First-principles data

crystal; symmetry; system; method; result; lab value
MnGe₂Te₄; R-3m, rhombohedral; -; r2SCAN; "shear modulus 16 GPa; elastic modulus (E) 40 GPa"; -
NaPdF₃; Pnma, orthorhombic; -; HSE06; cell volume per atom 13.4 Å³ per atom; -
Tl₂Ru₂O₇ pyrochlore; -; -; Meep, on r²SCAN with the gap of HSE06; "wire-grid PER at 365 nm 18.8 dB; 365 nm transmittance as a wire-grid polarizer 68 %"; -
zinc-blende CdTe; F-43m; -; r2SCAN; formation energy -0.57 eV atom⁻¹; formation enthalpy -102.6 kJ/mol, or -0.5317 eV/atom (298 K)
alpha-Ta2C; P-3m1; -; the Boltzmann equation for a metal (on r²SCAN's electron-phonon coupling, with PBEsol's spin-orbit correction); "electron λ_mfp (300 K, r2SCAN, any SOC correction applied) 14.0 nm; phonon contribution to the electrical resistivity at 300 K 26.74 micro-ohm cm; line resistivity at 8 nm linewidth and 300 K (square cross-section, r2SCAN with any spin-orbit coupling correction) 55.1 micro-ohm cm; Drude relaxation time at 300 K (r2SCAN, with any spin-orbit correction) 24.6 fs; resistivity anisotropy ρ_max/ρ_min (r2SCAN, with any spin-orbit correction) 1.38; electrical resistivity due to phonon scattering at 300 K in the direction of highest conductivity (r²SCAN plus any spin-orbit coupling correction) 21.85 micro-ohm cm"; resistivity 49 μΩ cm (293 K)
cubic GaAs; -; -; HSE06; "phonon thermal conductivity along a at 300 K from the BTE with HSE06 force constants 45.05 W/m·K; lattice thermal conductivity κb at 300 K from HSE06 BTE calculations 45.05 W/m·K; κL along c at 300 K (HSE06, phonon BTE) 45.05 W/m·K; Λ50 at 300 K (phonon BTE, HSE06) 213.4 nm; average lattice thermal conductivity without isotope scattering at 300 K from the Boltzmann transport equation using HSE06 46.09 W/m·K; 4-phonon scattering normalised by total scattering for heat-transporting modes at 300 K (phonon Boltzmann equation, HSE06 hybrid DFT) 10.1 %"; thermal conductivity 46 W/(m K) (typical value), thermal conductivity 0.46 W/(cm K) (high resistivity)
Pb₃Sb₈; R-3m, rhombohedral; -; r²SCAN+rVV10; formation energy -0.02 eV atom⁻¹; -
YLF (LiYF₄); -; spin-restricted; r²SCAN+U; formation energy -4.07 eV atom⁻¹; -